First-principles data

Task: estimate the hybrid DFT (HSE06) result for oxygen vacancy with incorporated hydrogen near the interface between amorphous Al₂O₃ and the amorphous SiO₂ beneath it (0.5 Å into the amorphous SiO2 from interface 1) (remark: one site in one model; a metastable level; the defect moves or rebonds away from this site; includes a wider rearrangement of the stack; an unsure charge correction; this method missed its lab check).
Answer: transition level above valence band of amorphous Al2O3 (+1/0) 4.76 eV

Q: What does hybrid DFT (HSE06) give for a near-interface V_In at the cation-terminated In₀.₅Ga₀.₅As(001)/Al₂O₃ interface (0.3 Å into the In0.5Ga0.5As from interface 2, the lower cation-terminated (001) face of In0.5Ga0.5As against Al2O3, at a site bonded to 2 As + 3 O) (remark: one site in one model; one charge is only metastable; includes a wider rearrangement of the stack; not converged with the cell's size; this method missed its lab check)?
A: The transition level above valence band of amorphous Al2O3 (-1/-2) is 3.39 eV, the transition level below conduction band of amorphous Al2O3 (-1/-2) is 2.05 eV, the transition level above valence band of In0.5Ga0.5As (-1/-3) is 1.13 eV, the transition level below conduction band of In0.5Ga0.5As (-1/-3) is -0.61 eV, the transition level above valence band of amorphous Al2O3 (-1/-3) is 3.06 eV and the transition level below conduction band of amorphous Al2O3 (-1/-3) is 2.38 eV.